surface-hydroxylated (0001) α-Al2O3 (areal density of bridging OH = 15.3 nm⁻²), C atom (in a molecule with no bond to the surface; bonded to 3 H and O) of intact adsorbed MeOH, surface concentration Γ = 0.73 nm⁻² by PBEsol ΔSCF on r²SCAN+rVV10 geometries (remark: not checked against measurements) => C 1s BE shift referenced to C with 3 H and one O as bonded neighbours in methanol vapour -1.49 eV